Simulation summary

GGA-PBE gives KSn4P3O12 [R3c] (+2.4% biaxial strain in the (0001) plane, other dimensions held) (remark: doubtful: the cells may differ in a second way, such as a distortion that only some of them made, so their differences needn't come from the stated change) an effective mass of electrons of 1.39 m₀.